Calculations on a Ga atom (bonded to 4 O; 3.88 Å from the defect) at interstitial H (charge +1; as a hydroxyl; nearest metals Ga at 2.3 Å, Zn at 2.6 Å, In at 2.6 Å, Zn at 3.1 Å and Zn at 3.4 Å) in amorphous InGaZnO4 of low density (5.24 g/cm³) with DFT (r2SCAN) (remark: not checked against measurements; a learned potential made the glass; without the cell's charged background, about 0.2 eV higher per unit of positive charge; with the core hole its sign may differ) yield an initial-state chemical shift of the Ga 1s binding energy from its mean in the defect-free film of -0.01 eV and a change in the atom's initial-state Ga 1s binding energy on introducing the defect of 0.06 eV.